With HISS, we obtain for an YAgOSe(11$\bar{2}$0) slab in R$\bar{3}$m (5.9 Å film) (remark: doubtful: the cells may differ in a second way, such as a distortion that only some of them made, so their differences needn't come from the stated change) a calculated direct band gap of 2.703 eV. Calculations on $\mathrm{Pb_{Se}}^{0}$ in Pb$_{7}$S$_{2}$Se$_{2}$Te$_{3}$ in P$\bar{1}$ (28-atom cell, from the pure elements) with PET-OMat-S (machine-learned potential) yield a ΔE$_{f}$ of 2.6 eV. Calculations on $\mathrm{v_{Ca}}^{0}$ in CaMoO$_{4}$ in I4$_{1}$/amd (48-atom cell, from the pure elements) with r2SCAN+rVV10 yield a ΔE$_{f}$ of 12.8 eV. With r2SCAN meta-GGA, we obtain for a LaPdZn$_{2}$Si(100) slab in Imm2 (8.5 Å film) a surface energy σ of 1.2 J/m2.